RbKScF₅ [#47] / r²SCAN / lowest optical phonon at the zone centre (negative if imaginary): 26.29 cm⁻¹ / mean electronic relative permittivity: 1.921 / long-wavelength refractive index (mean over directions): 1.386
SrCuO₂ [#63], +2.4% shear strain between [010] and [001] / vdW-DF-cx / density of states within about 0.2 eV of the Fermi level: 0.174 states/eV per atom / energy relative to the unstrained cell: 1.921 meV/atom / shear stress: 1.797 GPa
SrNi2Al3 [P6/mmm] / r²SCAN+rVV10 / density of states within about 0.2 eV of the Fermi level: 0.772 states/eV per atom
CaO2 [Immm] / HSE / computed smallest direct gap: 4.705 eV
CmNi2 [Fd-3m] / GGA-PBEsol / lattice constant a: 7.045 Å / density: 13.85 g/cm³ / mean distance to the nearest neighbour: 2.634 Å
cubic Laves phase NbCr₂, +1.6% uniaxial strain along [001] / HSE (remark: without LO-TO splitting) / top optical phonon: 415 cm-1
wurtzite AlAs [P63mc] / HSE / computed band gap: 2.41 eV; vs measured: AlAs (cubic, F-43m): band gap = 2.16 eV (indirect)
PtZnAg₂ [#187] / GGA-PBEsol (remark: without LO-TO splitting) / top optical phonon: 205 cm-1